Q: What does PET-OMat-S (machine-learned potential) give for Ti4MnRh3 (P4/mmm)?
A: The isotropic shear modulus μ (Hill approximation) is 55.11 GPa, the Young's modulus E in the Hill approximation is 150.2 GPa, the C11 is 276.2 GPa, the C12 is 113.7 GPa, the C13 is 161.1 GPa and the C33 is 219.3 GPa.

Q: What does MACE-MPA-0 (machine-learned potential) give for Cr5 W4 (No. 139)?
A: The isotropic shear modulus μ (Hill approximation) is 115.7 GPa, the Young's modulus E in the Hill approximation is 307.1 GPa, the C11 is 471.4 GPa, the C12 is 194.2 GPa, the C13 is 209.0 GPa and the C33 is 497.2 GPa.

Q: What does MACE-MPA-0 (machine-learned potential) give for Au2 Cu7 Ti1 (No. 12)?
A: The isotropic shear modulus μ (Hill approximation) is 40.82 GPa, the Young's modulus E in the Hill approximation is 111.3 GPa, the highest Γ-point phonon frequency of the simulation cell is 240.1 cm⁻¹, the TiAu9–TiCu9 mixing energy (C2/m endmembers as reference) is -19.81 meV atom⁻¹, the ν_H is 0.363 and the aggregate compressional wave velocity V_P is 4.203 km/s.

Task: estimate the PET-MAD-S 1.6 (machine-learned potential) result for Ba2 Rh1 (No. 164).
Answer: isotropic shear modulus μ (Hill approximation) 7.24 GPa, Young's modulus E in the Hill approximation 18.08 GPa, C11 32.90 GPa, C12 12.75 GPa, C13 6.88 GPa and C33 10.32 GPa

Task: estimate the PBEsol result for Hf1 O6 Pt2 (No. 162).
Answer: isotropic shear modulus μ (Hill approximation) 94.36 GPa, Young's modulus E in the Hill approximation 248.3 GPa, C11 398.1 GPa, C12 201.9 GPa and C13 186.1 GPa

Task: estimate the MACE-MPA-0 (machine-learned potential) result for B2 Li2 S3 Se1 (No. 5).
Answer: isotropic shear modulus μ (Hill approximation) 34.50 GPa, Young's modulus E in the Hill approximation 88.86 GPa, highest Γ-point phonon frequency of the simulation cell 651.9 cm⁻¹, LiBSe2–LiBS2 mixing energy (I-42d endmembers as reference) 6.852 meV atom⁻¹, ν_H 0.288 and aggregate compressional wave velocity V_P 6.420 km/s

Task: estimate the PBEsol result for Ga2 Ir2 Ni1 Si1 Ti3 (No. 38).
Answer: isotropic shear modulus μ (Hill approximation) 96.97 GPa, Young's modulus E in the Hill approximation 249.9 GPa, highest Γ-point phonon frequency of the simulation cell 361.6 cm⁻¹, Ti3Ir2NiGa3–Ti3Ir2NiSi3 mixing energy (P-62m endmembers as reference) -20.86 meV atom⁻¹, ν_H 0.289 and aggregate compressional wave velocity V_P 5.743 km/s

Task: estimate the MACE-MPA-0 (machine-learned potential) result for Cd1 Mg1 O2 (No. 59).
Answer: isotropic shear modulus μ (Hill approximation) 62.42 GPa, Young's modulus E in the Hill approximation 161.8 GPa, ν_H 0.296, aggregate compressional wave velocity V_P 6.001 km/s, isotropic aggregate V_S 3.228 km/s and θ_D from elastic constants 472.7 K

Q: What does HSE06 give for chalcopyrite copper aluminum selenide?
A: The isotropic shear modulus μ (Hill approximation) is 30.13 GPa, the Young's modulus E in the Hill approximation is 79.18 GPa, the C11 is 97.45 GPa, the C12 is 58.25 GPa, the C13 is 58.32 GPa and the C33 is 93.91 GPa.

Q: What does MACE-MPA-0 (machine-learned potential) give for Ge1 Ni1 Pd1 (No. 189)?
A: The isotropic shear modulus μ (Hill approximation) is 49.79 GPa, the Young's modulus E in the Hill approximation is 134.9 GPa, the C11 is 219.4 GPa, the C12 is 112.7 GPa, the C13 is 135.0 GPa and the C33 is 188.8 GPa.

Q: What does PET-OMAD-S (machine-learned potential) give for Ba1 Ga1 In2 (No. 38) (remark: doubtful: the cell is unstable against strain in DFT)?
A: The isotropic shear modulus μ (Hill approximation) is 10.38 GPa, the Young's modulus E in the Hill approximation is 28.55 GPa, the ν_H is 0.375, the aggregate compressional wave velocity V_P is 2.802 km/s, the isotropic aggregate V_S is 1.251 km/s and the θ_D from elastic constants is 139.5 K.

Task: estimate the PET-OMAD-S (machine-learned potential) result for Au1 Bi2 Pt1 (No. 166) (remark: doubtful: it relaxed to a cell whose proportions differ from the given one's by over 8%).
Answer: isotropic shear modulus μ (Hill approximation) 12.87 GPa, Young's modulus E in the Hill approximation 36.53 GPa, C11 88.28 GPa, C12 58.55 GPa, C13 80.93 GPa and C33 105.4 GPa

Q: What does PET-OMat-S (machine-learned potential) give for Cu2HPS4 (P1)?
A: The isotropic shear modulus μ (Hill approximation) is 26.64 GPa, the Young's modulus E in the Hill approximation is 66.61 GPa, the highest Γ-point phonon frequency of the simulation cell is 2373 cm⁻¹, the ν_H is 0.250, the aggregate compressional wave velocity V_P is 4.793 km/s and the isotropic aggregate V_S is 2.766 km/s.

Q: What does rVV10 give for SnPb6GeSe8 (Cm)?
A: The isotropic shear modulus μ (Hill approximation) is 13.36 GPa, the Young's modulus E in the Hill approximation is 34.35 GPa, the highest Γ-point phonon frequency of the simulation cell is 196.5 cm⁻¹, the Pb3GeSe4–SnPb3Se4 mixing energy (C2/m endmembers as reference) is 0.232 meV atom⁻¹ and the ν_H is 0.286.

Task: estimate the PET-OMAD-S (machine-learned potential) result for Pt7Cu2 (P-31m).
Answer: isotropic shear modulus μ (Hill approximation) 72.15 GPa, Young's modulus E in the Hill approximation 196.9 GPa, C11 379.1 GPa, C12 194.3 GPa, C13 171.0 GPa and C33 351.8 GPa

Q: What does MACE-MPA-0 (machine-learned potential) give for As1 Na2 O10 P1 Te2 (No. 1)?
A: The isotropic shear modulus μ (Hill approximation) is 20.92 GPa, the Young's modulus E in the Hill approximation is 51.40 GPa, the highest Γ-point phonon frequency of the simulation cell is 1049 cm⁻¹, the NaTePO5–NaTeAsO5 mixing energy (P-1 endmembers as reference) is 0.841 meV atom⁻¹, the ν_H is 0.229 and the aggregate compressional wave velocity V_P is 3.873 km/s.

Q: What does PET-OMat-S (machine-learned potential) give for C5 Ti6 (No. 12)?
A: The isotropic shear modulus μ (Hill approximation) is 146.8 GPa, the Young's modulus E in the Hill approximation is 354.5 GPa, the ν_H is 0.207, the aggregate compressional wave velocity V_P is 9.219 km/s, the isotropic aggregate V_S is 5.601 km/s and the θ_D from elastic constants is 823.4 K.

Task: estimate the PET-OMat-S (machine-learned potential) result for Ni2 Pt1 Rh21 (No. 71).
Answer: isotropic shear modulus μ (Hill approximation) 132.4 GPa, Young's modulus E in the Hill approximation 335.2 GPa, highest Γ-point phonon frequency of the simulation cell 244.4 cm⁻¹, Rh7Pt–Rh7Ni mixing energy (Fm-3m endmembers as reference) -0.913 meV atom⁻¹, ν_H 0.266 and aggregate compressional wave velocity V_P 5.805 km/s

Q: What does EAM (force field) give for Mo4 Ta1 W2 (No. 107)?
A: The isotropic shear modulus μ (Hill approximation) is 121.2 GPa, the Young's modulus E in the Hill approximation is 316.3 GPa, the C11 is 433.3 GPa, the C12 is 187.0 GPa, the C13 is 188.8 GPa and the C33 is 433.6 GPa.

Task: estimate the PET-OMAD-S (machine-learned potential) result for Cu5Si (pentacopper silicide) (No. 189).
Answer: isotropic shear modulus μ (Hill approximation) 48.73 GPa, Young's modulus E in the Hill approximation 131.4 GPa, C11 203.7 GPa, C12 128.6 GPa, C13 95.07 GPa and C33 260.4 GPa

Task: estimate the MACE-MPA-0 (machine-learned potential) result for LaY3In2 (Pmc21).
Answer: isotropic shear modulus μ (Hill approximation) 12.66 GPa, Young's modulus E in the Hill approximation 34.63 GPa, ν_H 0.368, aggregate compressional wave velocity V_P 3.202 km/s, isotropic aggregate V_S 1.463 km/s and θ_D from elastic constants 158.5 K

Q: What does MACE-MPA-0 (machine-learned potential) give for O6 Rh2 Sr1 (No. 162)?
A: The isotropic shear modulus μ (Hill approximation) is 31.20 GPa, the Young's modulus E in the Hill approximation is 83.00 GPa, the C11 is 166.9 GPa, the C12 is 79.30 GPa, the C13 is 50.02 GPa and the C33 is 90.05 GPa.

Q: What does PBEsol give for Se3 Te5 Zn8 (No. 8)?
A: The isotropic shear modulus μ (Hill approximation) is 24.75 GPa, the Young's modulus E in the Hill approximation is 64.44 GPa and the ν_H is 0.302.

Task: estimate the PET-OMAD-S (machine-learned potential) result for Ag1 Ca5 (No. 123).
Answer: isotropic shear modulus μ (Hill approximation) 11.14 GPa, Young's modulus E in the Hill approximation 28.50 GPa, C11 43.40 GPa, C12 7.49 GPa, C13 15.48 GPa and C33 30.06 GPa